DFT results

| compound | symmetry | system | method | remark | result |
|---|---|---|---|---|---|
| the second intermediate in the aqueous cleavage of the Si-O bond of Si(OSi(OH)3)2F-OSi(OH)3 (a cluster model of SiO2) by HF | - | 3 further explicit waters, etchant at 1 mol/L, associative path; at this point: adduct | ωB97M-V/SMD//B3LYP-D4 | - | Wiberg bond order between the central Si and the leaving O 0.31; partial charge on the central Si from IAO population analysis 2.01 e; IAO atomic charge on the departing O atom -0.86 e |
| layer-ordered wurtzite AlN with Y on 16.7% of cation sites, all in every second (0001) cation layer | - | fully relaxed Al40Y8N48 supercell, single-domain | DFT-PBEsol | not checked against measurements | piezoelectric coefficient e33 1.69 C m⁻²; piezoelectric coefficient e31 -0.61 C m⁻²; piezoelectric coefficient e15 -0.42 C m⁻²; e31,f piezoelectric coefficient of a substrate-clamped film -1.32 C m⁻² |
| gaseous MoH(OSiH2OSiH2OH)(MeCp)(CO)(NO) | - | - | ωB97X-D3(BJ) | - | μ 4.49 D |
| monoclinic CuAl | C2/m, #12 | 0.2 at.% Al-rich, unit cell with β = 125° | PBEsol + dilute-defect thermodynamics | the same calculation in r2SCAN missed its lab check on diffusion in compounds; a lower path may exist | Q_eff ∥ b (300 °C, Al antisite-vacancy pair, formation + migration) 1.28 eV; Q_eff ∥ b (300 °C, Cu antisite-vacancy pair, formation + migration) 3.39 eV |
| a-Al2O3/a-InGa3Zn2O8 interface with a nearby oxygen vacancy | - | 0.4 Å from interface 2 on the amorphous Al2O3 side | TASK | one site in one model; shallow levels aren't counted; includes a wider rearrangement of the stack; a lower structure may be missing | stable charge state q for any E_F in the a-InGa3Zn2O8 gap 2 e |
| Ge-substituted wurtzite GaN (cation-site fraction 6.25%) with compensating cation vacancies (cation-site fraction 2.08%) | - | zero stress, one Ga44Ge3N48 SQS supercell, best unconstrained minimum-energy path found for switching 48 f.u. | r²SCAN+rVV10 | - | volume per cation site (TS) 23.09 Å^3; ratio of lattice constants c/a at the transition state 1.642; computed band gap (at the transition state) 1.47 eV |
| grain-boundary Co in fcc Cu (Σ13 symmetric tilt, plane (431), axis [-111]) | - | replacing Cu, 1.02 solute atoms per nm² | DFT (LDA) | - | Co solute magnetic moment 1.36 Bohr magnetons |
| bare WZ ZnO (10-10) surface | - | etch step CF4(g) → CF3 (on 1 O) + F (on 2 Zn) (CF4 breaking its C-F bond), 1.34 nm² surface cell | r²SCAN+rVV10 | not checked against measurements | binding energy of the reactant to the surface (negative if bound) -0.34 eV; reaction energy from separated reactants to product -1.71 eV |